Computed values

Crystal  Symmetry  Method  Remark  Formation energy from the elements [eV per atom]
Ca<sub>3</sub>V<sub>2</sub>O<sub>6</sub>  R-3c  r2SCAN  -  -2.98
Mn<sub>4</sub>GaC<sub>2</sub>As  P-6m2  r2SCAN  doubtful: two programs disagree under PBEsol  -0.12
Cu<sub>2</sub>GeO<sub>3</sub>  Imm2  PBEsol  -  -0.87
BaMg2La  Fm-3m  SevenNet-0 (machine-learned potential)  -  -0.02
Hg<sub>5</sub>Zn<sub>2</sub>Se<sub>3</sub>Te<sub>4</sub>  R3m  LDA  doubtful: it includes the strain energy of another functional's geometry  -0.19
Ir<sub>2</sub>Pd<sub>2</sub>CoNi<sub>3</sub>Si<sub>4</sub>  Amm2  r2SCAN  -  -0.54
NdIr2Cd  Pmma  r2SCAN  -  -0.41
ordered Sr<sub>0.25</sub>Ca<sub>0.75</sub>Cu  P3m1  LDA  doubtful: it includes the strain energy of another functional's geometry  0.00
SrScF<sub>5</sub>  Immm  PET-MAD-S 1.6 (machine-learned potential)  -  -4.24
Rh<sub>8</sub>Fe  I4/mmm  WC  doubtful: it includes the strain energy of another functional's geometry  -0.01
Sb<sub>3</sub>SeS  Cmcm  LDA  doubtful: it includes the strain energy of another functional's geometry  0.06
La<sub>4</sub>BiSbSe<sub>2</sub>  P2/m  SevenNet-l3i5 (machine-learned potential)  -  -1.61
Ga<sub>5</sub>BP<sub>4</sub>Sb<sub>2</sub>  P3m1  MS1  -  -0.05
V2CoGa  Immm  MACE-MPA-0 (machine-learned potential)  doubtful: it relaxed to a cell whose proportions differ from the given one's by over 8%  -0.24
La2Au2Cu  C2/m  r2SCAN+SOC  doubtful: it includes the strain energy of another functional's geometry  -0.72
Co<sub>3</sub>In<sub>2</sub>  P4/mmm  MACE-MPA-0 (machine-learned potential)  -  0.15